Simulation summary

We ran HSE06 hybrid DFT on Sr7CaMn4Fe4O24 (R3m) and found that its computed band gap is 0.00 eV.